Simulation summary

[DFT-LDA] IrPd2NiGe2 (P-4m2), (001) surface, 6.4 Å film (remark: doubtful: it includes the strain energy of another functional's geometry): surface energy = 1.6 J/m²